Calculated properties

HSE06 run on tetragonal Sc2TiNbGe2 [P-4m2, No. 115] finished: density of states within about 0.2 eV of the Fermi level = 0.508 states/eV per atom
HSE03 run on Zr3Mo [Immm] finished: density of states within about 0.2 eV of the Fermi level = 0.777 states/eV per atom, mean Fermi velocity = 4.146 10⁵ m/s
PET-OMat-S (machine-learned potential) run on trigonal Mg2STe [P3m1, No. 156] finished: volume = 28.3 Å³ per atom
WC run on MgWRh2 [P4/mmm], +4.5% biaxial strain in the (100) plane finished: volume = 15.8 Å³ per atom